DFT results

[LDA] tetragonal MgSO4 (I4_1/amd, tetragonal) (remark: doubtful: it includes the strain energy of another functional's geometry): enthalpy of formation = -2.3 eV/atom; vs measured: MgSO4 (orthorhombic): formation enthalpy -1278.2 kJ/mol (298 K)
[r²SCAN] monoclinic PtCo5Ni6 (Pm, monoclinic): enthalpy of formation = 0.0 eV/atom
[rMS-RPBEl] orthorhombic Al10NiCo3Ti2 (Amm2, orthorhombic) (remark: doubtful: it includes the strain energy of another functional's geometry): enthalpy of formation = -0.5 eV/atom
[HSE] tetragonal AlLiS2 (I-42d, tetragonal): enthalpy of formation = -1.4 eV/atom
[PET-MAD-S 1.6 (machine-learned potential)] monoclinic VNb2C2 (C2/m, monoclinic): enthalpy of formation = -0.6 eV/atom
[r²SCAN] Fe2Pt2Ni3 (I4/mmm) (remark: doubtful: it includes the strain energy of another functional's geometry): enthalpy of formation = -0.1 eV/atom
[GAM] orthorhombic Cu2GeS2Se (Imm2, orthorhombic) (remark: doubtful: it includes the strain energy of another functional's geometry): enthalpy of formation = -0.2 eV/atom
[HSE] tetragonal ZnZrSc4 (P4/mmm, tetragonal) (remark: doubtful: it includes the strain energy of another functional's geometry): enthalpy of formation = -0.1 eV/atom
[r²SCAN] monoclinic ZnAl3Au2Sc3 (Cm, monoclinic): enthalpy of formation = -0.7 eV/atom
[optPBE-vdW] monoclinic Ga3In3P2As4 (Pm, monoclinic): enthalpy of formation = -0.3 eV/atom
[HSE] orthorhombic ZrSSe (Pnma, orthorhombic): enthalpy of formation = -1.6 eV/atom
[r2SCAN+SOC] monoclinic Pt5P2 (C2/c, monoclinic) (remark: doubtful: it includes the strain energy of another functional's geometry): enthalpy of formation = -0.4 eV/atom
[GGA-PBEsol] Ti3InAl4N8 (P3m1): enthalpy of formation = -1.2 eV/atom
[r²SCAN] monoclinic BiLa6Se5 (C2/m, monoclinic): enthalpy of formation = -2.1 eV/atom
[r2SCAN+D3(BJ)] monoclinic Zn3HgCd2S6 (Pm, monoclinic) (remark: doubtful: it includes the strain energy of another functional's geometry): enthalpy of formation = -0.8 eV/atom
[r²SCAN] monoclinic ZnLiKTe2 (C2/m, monoclinic): enthalpy of formation = -1.0 eV/atom